Calculated properties

| Compound | Space group | System | Method | Remark | Result |
|---|---|---|---|---|---|
| ScPdSn | P-62c, no. 190 | neutral Sc-on-Pd antisite defect (10-fold site), 36 atoms per supercell, pure elements as reference | DFT (r2SCAN) | doubtful | formation energy 2.82 eV |
| Zr2NbAg(1 1 0) | P4/mmm, no. 123 | film thickness 4.8 Å | DFT (r2SCAN) | - | surface energy 1.65 J/m2 |
| MgZn2-type HfMn2 | - | vanadium incorporated on the Hf sublattice, 1 in every 12 substituted | PET-OMat-S (machine-learned potential) | - | substitution energy 0.75 eV |
| CaCuZnAl(11-20) | R3m, no. 160 | film thickness 8.5 Å | BLYP | doubtful: it includes the strain energy of another functional's geometry | surface energy 0.64 J/m2 |
| stannite Cu2HgSiTe4 | I-42m | Sb substituting for Te, 1 in 16 | DFT (r2SCAN) | - | substitution energy 0.75 eV |
| RuFe2Al3 | P4/mmm | (110) surface, 6.2 Å film | DFT (r2SCAN) | - | density of states within about 0.2 eV of the Fermi level 0.702 states/eV per atom; spin polarisation near the Fermi level -55.70 %; largest spin moment on one atom 2.511 μB |
| Hf2Zn3In | Fmmm, no. 69 | neutral Zn vacancy (next to 6 Hf, 3 In and 2 Zn), calculated in a cell of 36 atoms | r²SCAN+rVV10+SOC | - | density of states within about 0.4 eV of the Fermi level 0.485 states/eV per atom |
| ordered Y4Ge2.5Sn0.5 | I-4, no. 82 | Sb incorporated on the Ge sublattice (site 1 of 2), 1 in every 10 substituted | DFT (r2SCAN) | - | substitution energy -0.32 eV |
| Zr6RuIn | R-3, no. 148 | neutral In vacancy, calculated in a cell of 32 atoms | hybrid DFT (HSE06) | - | density of states within about 0.4 eV of the Fermi level 0.750 states/eV per atom |
| Ir4Cu | I4/m, no. 87 | Ag incorporated on the Cu sublattice, 1 in every 8 substituted | vdW-DF-cx | doubtful: it includes the strain energy of another functional's geometry | substitution energy 1.12 eV |
| NpAu2Si2 | I4/mmm, no. 139 | - | DFT (PBEsol) | - | net magnetic moment 0.79 μB/atom |
| La2FeAlO6 | I4/m, no. 87 | neutral La vacancy, calculated in a cell of 40 atoms | OFR2 | not the ground state | net spin moment of the cell 7 μB; largest spin moment on one atom 1.494 μB |
| Mn2Fe4CoPd5 | Pmm2 | - | PET-OMat-S (machine-learned potential) | not the ground state | formation energy -0.04 eV/atom |
| HfZrS2Te2 | - | sheet | DFT (PBEsol) | - | work function 5.14 eV |
| MgIrRhAl | F-43m, no. 216 | neutral Al-on-Ir antisite defect, calculated in a cell of 32 atoms | DFT (PBEsol) | - | density of states within about 0.4 eV of the Fermi level 0.231 states/eV per atom |
| monoclinic wolframite-type CuWO4(0 0 1) | - | film thickness 7.5 Å | hybrid DFT (HSE06) | not the ground state | ionization energy 9.07 eV |
| InGa2P3 | C2, no. 5 | neutral In self-interstitial, calculated in a cell of 36 atoms | DFT (PBEsol) | - | theoretical widest gap near the Fermi level 0.764 eV; theoretical gap between filled and empty levels 0.000 eV |
| Hf2CuAs4 | P-4m2, no. 115 | Ag incorporated on the Cu sublattice, 1 in every 4 substituted | r²SCAN+rVV10 | - | density of states within about 0.4 eV of the Fermi level 0.199 states/eV per atom |
| Sr2Ag | - | (101) film, about 10 Å thick | DFT (r2SCAN) | - | density of states within about 0.2 eV of the Fermi level 0.880 states/eV per atom |
| Ta5Mo3(0 1 0) | C2/m, no. 12 | film thickness 6.4 Å | r²SCAN+SOC | - | density of states within about 0.2 eV of the Fermi level 1.054 states/eV per atom |
| Sc3Pt3CuGe2(10-10) | P-62m, no. 189 | film thickness 22.7 Å | hybrid DFT (HSE06) | doubtful: it includes the strain energy of another functional's geometry | surface energy 1.85 J/m2 |
| Hf2TiSiC4(11-20) | P3m1, no. 156 | film thickness 5.1 Å | r²SCAN+D3(BJ)+SOC | - | ionization energy 3.12 eV |
| BaRh2Sn | P63/mmc | (10-10) surface, 7.9 Å film | r²SCAN+SOC | doubtful: it includes the strain energy of another functional's geometry | surface energy 1.30 J/m2 |
| Sc2Pd5Al | Pbam | neutral Pd vacancy (next to 2 Al, 6 Pd and 4 Sc), 32-atom cell, from the pure elements | OFR2 | doubtful: it includes the strain energy of another functional's geometry | formation energy 1.66 eV |
| Cd4Au4InSn3 | P-43m, no. 215 | - | DFT (r2SCAN) | doubtful | energy of mixing from CdAuSn and CdAuIn in the F-43m structure 0.066 meV/atom |
| LaLu3O6 | Cm, no. 8 | - | DFT (r2SCAN) | - | elastic Debye temperature 341.4 K |
| Zr2TiS6 | P-3m1, no. 164 | neutral Ti vacancy, calculated in a cell of 36 atoms | rVV10 | doubtful: the moment doesn't fit the electron count, so bands are partly filled on this k-mesh | net spin moment of the cell 0.667 μB; largest spin moment on one atom 0.109 μB |
| TiSi4TaC6 | P3m1 | - | MS0 | - | density of states within about 0.4 eV of the Fermi level 0.172 states/eV per atom |
| CaPdIn4 | P21/m | neutral In vacancy (next to 3 Ca, 6 In and 3 Pd), 24-atom cell, from the pure elements | r²SCAN+SOC | doubtful: it includes the strain energy of another functional's geometry | formation energy 1.59 eV |
| Sc4ZnC2Bi | P-6m2, no. 187 | W incorporated on the Sc sublattice (site 2 of 2), 1 in every 16 substituted | DFT (r2SCAN) | - | substitution energy 0.57 eV |
| InGaSeTe | - | 2D sheet | r²SCAN+D3(BJ)-ATM | doubtful | ionization energy 5.48 eV |
| ordered Sn0.125Si0.375Ge0.5 | Fmm2, no. 42 | Bi incorporated on the Sn sublattice, 1 in every 4 substituted | DFT (r2SCAN) | - | substitution energy 1.13 eV |